Simulation summary

| formula | space group | theory | result |
|---|---|---|---|
| Cs₂CuVCl₆ | P3̄m1 | r²SCAN+U+rVV10 | formation energy relative to the convex hull 0.0 meV atom⁻¹; D_calc 3.78 g/cm^3 |
| MnCo5 | P-62m | r²SCAN | smallest cobalt–cobalt separation d_min 2.48 Å; NN Mn–Co separation 2.49 Å |
| Ba2As2S5 | Pca21 | r²SCAN+rVV10 | shear modulus 17.2 GPa; elastic modulus 43.6 GPa; Poisson coefficient 0.27; D_calc 4.08 g/cm^3; bulk modulus under hydrostatic loading 31.0 GPa; elastic anisotropy (universal index) 0.36 |
| Y₂NbPt₄Ge₃ | P4̄m2 | r²SCAN | V_zz(Y) -3.33 ×10²¹ V/m²; quadrupole asymmetry parameter for yttrium 0.17; V_zz(Nb) -4.19 ×10²¹ V/m²; quadrupole asymmetry parameter for niobium 0.00; modulus of the niobium nuclear quadrupole coupling e²Qq/h 32.4 MHz; highest nuclear quadrupole resonance frequency of niobium 5.40 MHz |
| Hf₂N₂Se | P3̄m1 | HSE | calculated min. direct gap 2.83 eV; calculated band gap with SOC 1.28 eV; calculated SOC-corrected minimum direct gap 2.84 eV |
| Nb₃WFe₈ | P3m1 | r²SCAN | smallest iron–iron separation d_min 2.39 Å; NN Nb–Fe separation 2.76 Å; NN W–Fe separation 2.80 Å |
| Ni₂CuAl₃ | P4/mmm | r²SCAN | NN Ni–Al separation 2.47 Å; NN Cu–Al separation 2.55 Å |
| VRhPt₂ | P4/mmm | r²SCAN+SOC | magnetocrystalline anisotropy constant -2.34 MJ/m³; magneto-crystalline anisotropy energy E_MCA -0.84 meV per magnetic atom; spin magnetization μ₀M 0.13 T |
| BaSrYWO₆ | P2 | r²SCAN+U shifted to the HSE06 gap | refractive index n_b at 589 nm 1.70; refractive index at 589 nm in a direction 40° from the a axis 1.95; n(589 nm) at 40° from c 1.96 |
| Mg5In2 | Cmcm | r²SCAN | interband part of Im ε(ω) at a photon energy of 0.5 eV 80; interband part of Im ε(ω) at a photon energy of 0.75 eV 58; interband part of Im ε(ω) at a photon energy of 1 eV 49; interband part of Im ε(ω) at a photon energy of 1.25 eV 64; interband part of Im ε(ω) at a photon energy of 1.5 eV 53; interband part of Im ε(ω) at a photon energy of 2 eV 24 |
| Ba₂MgSb₂ | Cmc2₁ | r²SCAN+rVV10 | mean Bader atomic volume of barium 31.4 Å³; mean Bader atomic volume of magnesium 8.8 Å³; mean Bader atomic volume of antimony 59.5 Å³ |
| CoPd₂Se₄ | Imma | r²SCAN | V/N 19 Å³/atom |
| KCr(C₂O₄)₂·2H₂O | C2/m | r²SCAN+U | formation energy relative to the convex hull 54 meV atom⁻¹; D_calc 2.15 g/cm^3 |
| La₂NiPt₃Al₄ | P4̄m2 | r²SCAN | free-carrier plasma energy without interband screening 4.23 eV; minimum Drude plasma frequency over polarization directions 2.67 eV; lowest plasmon excitation energy 13.90 eV; −ε_1/ε_2 at 633 nm 0.33; fraction of incident sunlight absorbed by an opaque specimen 38 %; visible transmittance T_vis at a film thickness of 10 nm 33 % |
| Er₂Ru₃Si₅ | Ibam | r²SCAN | plasma frequency ω_p 1.59 eV; root mean square (RMS) electron velocity on the Fermi surface 3.50 ×10⁵ m/s; ρλ 72.2 ×10⁻¹⁶ Ω m²; minimum unscreened plasma frequency 1.01 eV; largest principal value of ω_p 2.10 eV; resistivity–mean free path product along the best axis 45.5 ×10⁻¹⁶ Ω m² |
| MnFe2Ni | I4/mmm | r²SCAN | net magnetic moment μ 0.5 μ_B/atom |
| Li₃CmI₆ | C2 | r²SCAN+rVV10 | net magnetic moment 7 μB per formula unit; μ_0M 0.24 T |
| RbBa₄Sb₃O | I4/mcm | r²SCAN+rVV10 | hydrostatic pressure coefficient of the energy gap -27.5 meV/GPa; calculated volumetric deformation potential of the energy gap 0.77 eV; calculated hydrostatic deformation potential of the lowest direct gap (dE/d ln V) 0.34 eV; bulk modulus under hydrostatic loading 28.1 GPa |
| SrHf₂Pt₂ | I4/mmm | r²SCAN | reflectance dip wavelength 580 nm; minimum reflectance of the dip 37 % |
| NaHgMnCl₅ | C2/c | r²SCAN+U+rVV10 shifted to the HSE06 gap | long-wavelength index of refraction 1.82; optical dielectric constant 3.32; index of refraction at 589 nm 1.87; double refraction at long wavelengths 0.041; birefringence Δn at 589 nm 0.048; Abbe coefficient 21 |
| TiV₄Ga | Cmmm | r²SCAN | V/N 15 Å³/atom |
| CeB₂O₄F | Pbca | r²SCAN+U | electron DOS mass m_de 27 m₀; 300 K effective density of conduction-band states N_C 3.5e+21 cm⁻³; E(next same-spin CB) − E(lowest CB) 0.00 eV; exchange splitting between the conduction band minima of the two spin channels 0.84 eV; effective hole mass for density of states calculations 19 m₀; effective density of states in the valence band at 300 K 2.1e+21 cm⁻³ |
| Ti5Ir4Zn | P4/mmm | r²SCAN | real relative permittivity (n² − k²) at 633 nm 5.1; imaginary part of the dielectric function at 633 nm 16 |
| SrPdSn | Pnma | r²SCAN | interband part of Im ε(ω) at a photon energy of 0.5 eV 45; interband part of Im ε(ω) at a photon energy of 0.75 eV 45; interband part of Im ε(ω) at a photon energy of 1 eV 34; interband part of Im ε(ω) at a photon energy of 1.25 eV 26; interband part of Im ε(ω) at a photon energy of 1.5 eV 15; interband part of Im ε(ω) at a photon energy of 2 eV 11 |